Simulation summary

r2SCAN+rVV10 gives tetragonal CsClF2 (P4/mmm) a density of 3.49 g/cm³, an energy above competing phases of 66 meV/atom and a cohesive energy of 2.83 eV/atom.

vdW-DF-cx gives cubic RbAgTe (rubidium silver telluride) (P2_13) a density of 5.08 g/cm³.